Computed values

α-Al2O3 (space group R-3c), La on Al's site next to Y on Al's site, charge -1, spin 1/2, about C1 symmetry, nucleus: Al with 6 O at 1.83 to 2.01 Å, 2.98 Å from the atom with the most spin / HSE06 / ²⁷Al nuclear quadrupole coupling constant (NQCC): -4.41 MHz / asymmetry of the EFG tensor: 0.62 / Voronoi spin population of the atom: 0.003 electrons / PAW-sphere s spin population of the atom: 0.002 electrons / d-orbital spin population in the atom's PAW sphere: 0.001 electrons
wurtzite AlN, Ru on the Al site (RuAl), charge 0, spin 1/2, about C1 symmetry, nucleus: Al with 4 N at 1.86 to 1.89 Å, 3.21 Å from the atom with the most spin / HSE06 / ²⁷Al nuclear quadrupole coupling constant (NQCC): -2.10 MHz / asymmetry of the EFG tensor: 0.28 / Voronoi spin population of the atom: 0.014 electrons / PAW-sphere s spin population of the atom: 0.003 electrons / p-orbital spin population in the atom's PAW sphere: 0.003 electrons / d-orbital spin population in the atom's PAW sphere: 0.003 electrons
wurtzite GaN (space group P6<sub>3</sub>mc, No. 186), defect pair of Al on the Ga site and Li on the Ga site (AlGa–LiGa), charge 0, spin 1, about C1 symmetry, nucleus: Al with 4 N at 1.84 to 1.92 Å, part of the defect, 3.86 Å from the atom with the most spin / PBEsol on HSE06 geometries / ²⁷Al nuclear quadrupole coupling constant (NQCC): -5.04 MHz / Voronoi spin population of the atom: 0.000 electrons
monoclinic HfO<sub>2</sub>, defect pair of Al on the Hf site and a Cu interstitial (Al<sub>Hf</sub>–Cu<sub>i</sub>), charge -1, spin 1/2, about C1 symmetry, nucleus: Al with 5 O at 1.84 to 2.00 Å and 1 Cu at 2.53 Å, part of the defect, 2.53 Å from the atom with the most spin / r2SCAN on HSE06 geometries (remark: this charge is never the stable one) / ²⁷Al nuclear quadrupole coupling constant (NQCC): 6.36 MHz / Voronoi spin population of the atom: 0.000 electrons
periclase (MgO), defect pair of Al on the Mg site and Ti on the Mg site (AlMg–TiMg), charge 0, spin 3/2, about C2v symmetry, nucleus: Al with 6 O at 1.91 to 1.99 Å, part of the defect, 3.0 Å from the atom with the most spin / r2SCAN on HSE06 geometries / ²⁷Al nuclear quadrupole coupling constant (NQCC): 2.41 MHz / Voronoi spin population of the atom: 0.013 electrons
diamond (C), Al-vacancy complex (AlC–VC), charge -2, spin 1/2, about C2h symmetry, nucleus: Al with 6 C at 2.00 to 2.02 Å, part of the defect, 2.02 Å from the atom with the most spin / DD-PBE0 on HSE06 geometries / ²⁷Al nuclear quadrupole coupling constant (NQCC): -3.14 MHz / Voronoi spin population of the atom: 0.025 electrons
wurtzite ZnO (space group P6<sub>3</sub>mc, No. 186), defect pair of Al on the Zn site and Cu on the Zn site (AlZn–CuZn), charge +1, spin 1/2, about Cs symmetry, nucleus: Al with 4 O at 1.77 to 1.79 Å, part of the defect, 3.28 Å from the atom with the most spin / DD-PBE0 on HSE06 geometries / ²⁷Al nuclear quadrupole coupling constant (NQCC): -0.58 MHz / Voronoi spin population of the atom: 0.000 electrons
rutile TiO<sub>2</sub> (space group P4<sub>2</sub>/mnm, No. 136), defect pair of Al on the Ti site and a H interstitial (Al<sub>Ti</sub>–H<sub>i</sub>), charge +1, spin 1/2, about C1 symmetry, nucleus: Al with 6 O at 1.87 to 1.96 Å, part of the defect, 1.94 Å from the atom with the most spin / PBEsol on HSE06 geometries / ²⁷Al nuclear quadrupole coupling constant (NQCC): -2.67 MHz / Voronoi spin population of the atom: -0.004 electrons